compound	space group	case	method	remark	result
Si0.5Ge0.5(100) surface with OH bound to the Si atom and H to the Ge atom of each dimer, on alternating sides of the row	-	F atom (bonded to Ge of the surface; accepting an H bond from O) of reacted XeF2 (split into Xe (with no bond to the surface), F (on Ge) and F (on Si)), adsorbate coverage of 0.82 per nm²	r2SCAN ΔSCF on r2SCAN+rVV10 geometries	its lab check passed, but had no case like this; one random arrangement of the alloy; other products may be lower	F 1s BE (vs. E_vac of the adsorbate-free surface, one-point calibration to experiment) 688.94 eV
gaseous SnF4(SMe2)	-	name: (dimethyl sulfide)tetrafluorotin	G0W0@ωB97X-D3(BJ)//ωB97X-D3(BJ)	not checked against measurements	negative of the energy of occupied level 8 relative to vacuum, counted from the highest, degenerate levels grouped 15.7 eV; negative of the energy of occupied level 9 relative to vacuum, counted from the highest, degenerate levels grouped 15.9 eV; negative of the energy of occupied level 10 relative to vacuum, counted from the highest, degenerate levels grouped 16.0 eV; negative of the energy of occupied level 11 relative to vacuum, counted from the highest, degenerate levels grouped 16.3 eV; negative of the energy of occupied level 12 relative to vacuum, counted from the highest, degenerate levels grouped 16.8 eV; negative of the energy of occupied level 13 relative to vacuum, counted from the highest, degenerate levels grouped 17.0 eV
gold	No. 225	complex formed by a B interstitial defect and a monovacancy (B_i–v_Au)	r2SCAN + defect scattering theory	another form has nearly the same energy	residual resistivity per atomic percent in the dilute limit 5.93 μΩ cm per at.%
elementary step *CH3OH → *CH3O + *H on Rh(111) in the presence of 1.9 adsorbed MeCp per nm²	-	periodic surface cell of 1.57 square nanometres	RPBE//rev-vdW-DF2	any barrier to entering the layer is left out	saddle-point energy with respect to the gaseous reactant 0.99 eV
a-Al2O3 surface, no adsorbates	-	ligand transfer O* + PCl3 → O-PCl2* + Cl*, which hands Cl to a top Al atom (originally bonded to 3 O), in-plane supercell area: 1.11 nm2	RPBE//r2SCAN+rVV10	not checked against measurements; one patch of a glass that a learned potential made	adsorption energy before reaction (negative if bound) -0.18 eV; ΔE_rxn (separated reactants → product) -1.16 eV; best-site reaction energy, ΔE_r, with the separated reactants as the zero of energy -1.42 eV
fluorinated monoclinic HfO2(-111), with 18.3 F per nm²	-	reaction Hf(HCOO)3* + F* + HCOOH(g) → Hf(HCOO)4* + HF(g) at a top Hf atom (originally bonded to 6 F; already out on the surface, 6.3 Å from its lattice site), in a rebuilt form of the surface, 1.31 nm² cell	r2SCAN+rVV10	not checked against measurements; includes a rearrangement of the surface; the last uptake includes an O atom's return to its site; the surface has many rebuilt forms, and lower ones may exist; the surface is metastable, as it has a lower form	reaction energy of the ligand uptake step -0.21 eV
the reaction N2H4* → 2 NH2* on Ir(211) precovered with 9.1 NH per nm²	-	1.09 nm² cell	harmonic transition-state theory on r2SCAN+rVV10//rev-vdW-DF2	the same calculation in rev-vdW-DF2 missed its lab check on clean surfaces' barriers; the barrier may be too high, as the path starts above the reactants' lowest state; the saddle has no imaginary mode on a rigid slab; the layer rearranges into a higher form than its reference, and a lower one may exist; the barrier may be too low, as DFT didn't follow the whole path; any barrier to entering the layer is left out	log10(reaction probability per collision from the gas) at 300 °C, site blocking by the layer ignored -1.2
aqueous cleavage of the B-O bond of B(OH)F-OSi(OH)3 (a cluster model of borosilicate glass) by HO2⁻ (keeping its O-O bond)	-	explicit solvation by 3 further H2O, 1 mol dm⁻³ etchant, by an associative mechanism	ωB97M-V/SMD//B3LYP-D4	this method missed its lab check; the change with temperature is unreliable	activation free energy at 80 °C (largest rise from the reactants or any earlier minimum) 80.1 kJ/mol; log10 k (Eyring, per bond, k in s⁻¹, 80 °C, 1 M etchant) 1.0
O vacancy defect near the interface of an amorphous SiO2 film with a β-Ga2O3(-201) substrate	-	5.1 Å into the amorphous SiO2 from interface 1, total charge 0, reaction: Si-Si + H2 → Si-H + H-Si	HISS	one path at one site in one model; the reactants have a lower arrangement; not checked against measurements	initial-state energy relative to the isolated neutral site and gas-phase H2 0.49 eV
product complex of the gas-phase ligand exchange Co(Me-amd)2 + AlH3 → CoH(Me-amd) + AlH2(Me-amd)	-	quartet; Me-amd: N,N'-dimethylacetamidinate	r2SCAN-D4//ωB97X-D3(BJ)	not checked against measurements	relative enthalpy at 298 K (vs. separated reactants) -272.4 kJ/mol
F diffusion toward the bulk at the Ru(10-10) surface	-	1.4 F/nm², most stable site at depth ≤ 2.15 Å → most stable site at 2.15–4.3 Å depth	rev-vdW-DF2	not checked against measurements; a host atom moved far off its site	E_a (overall, without ZPE) 2.43 eV; zero-point energy correction to the barrier 0.02 eV; rate prefactor ν at 300 °C 2.5e+12 s⁻¹
extra O atom at the dangling bond of a Si atom bound to three C atoms near the interface in model 3 of SiO2 on the (0001) and (000-1) faces of 4H-SiC	-	in the 4H-SiC, 0.7 Å away from interface 1 with SiO2, Si face (0001)	hybrid DFT (HSE06)	one site in one model; shallow levels aren't counted; a lower structure may be missing; the passivant also bonds to other atoms; the defect moves or rebonds away from this site	stable charge state q at E_F = E_V (4H-SiC) 1 e; q at E_F = E_CBM (4H-SiC) -1 e
Al,V-codoped polar orthorhombic HfO2 (Pca2₁) with 3.12% Al and 3.12% V on the cation sites	-	unstressed, a single quasi-random Hf30AlVO64 supercell, uniform P reversal in which polar and spacer layers trade places	DFT (PBEsol)	not checked against measurements	transition-state energy for polarization switching, relative to the initial polar state 51.8 meV per formula unit; reaction energy of polarization switching, E_final − E_initial, without dopant rearrangement -2.5 meV per formula unit; P_s along c (ΔP/2) 48.3 μC cm⁻²
the reactant complex of the gas-phase ligand exchange BHBr2 + AlH3 → BH2Br + AlH2Br	-	singlet	r2SCAN-D4//ωB97X-D3(BJ)	not checked against measurements	relative enthalpy at 298 K (vs. separated reactants) -103.8 kJ/mol
amorphous InGaZnO4 surface carrying 6.9 × 10¹⁴ OH/cm²	-	band of the antisymmetric deformation of CH3 bonded to N (4 modes per cell) at the reacting site before the step O-H* + O-SiMe2(NMe2)* → (O)2SiMe2* + HNMe2 (earlier: SiMe2(NMe2)2 binds at O-H and loses NMe2 as HNMe2), slab model with a cell area of 1.2 nm²	DFT (PBEsol)	not checked against measurements; one small patch, and a learned potential made the glass; rough, from few k-points	IR intensity per cell summed over both in-plane directions 66 km/mol
amorphous indium gallium zinc oxide with an atomic ratio of In:Ga:Zn = 1:4:1	-	Ga atom (bonded to 5 O; 3.24 Å from the defect) at an O vacancy holding one H (charge +1; as H on metal; the missing O was bonded to 1 In, 1 Ga and 1 Zn; nearest metals Ga at 1.9 Å, In at 2.1 Å, Zn at 2.2 Å, Ga at 3.5 Å and Zn at 3.6 Å)	DFT (r2SCAN)	not checked against measurements; a learned potential made the glass; without the cell's charged background, about 0.2 eV higher per unit of positive charge; with the core hole its sign may differ	initial-state contribution to the Ga 1s binding energy shift from the average over Ga atoms in the defect-free film 0.55 eV; initial-state contribution to the Ga 1s binding energy shift, referenced to the same atom with no defect present 0.11 eV